Within HSE06 hybrid DFT, the complex formed by a substitutional Ga impurity at the Hf site and a substitutional N impurity at the O site in ordered Hf0.5Zr0.5O2 in Pc (polar orthorhombic phase, Hf and Zr in alternate (001) planes, charge -1, spin 1/2, on the O site with 2 Hf and 1 Zr at a mean 2.11 Å, about C1 symmetry, nucleus: O with 2 Zr at 2.05 to 2.15 Å and 1 Hf at 2.13 Å, 2.86 Å from the atom with the most spin) (remark: this charge is never the stable one) is found to have a net p spin on the atom (in its PAW sphere) of 0.017 electrons. The complex formed by a substitutional Mg impurity at the Hf site and a substitutional Sn impurity at the Hf site in m-HfO2 (charge -1, spin 1/2, about C1 symmetry, nucleus: O with 1 Sn at 2.04 Å and 2 Hf at 2.07 to 2.18 Å, 2.72 Å from the atom with the most spin) was studied in HSE06 hybrid DFT (remark: this charge is never the stable one), where its net p spin on the atom (in its PAW sphere) equals 0.034 electrons.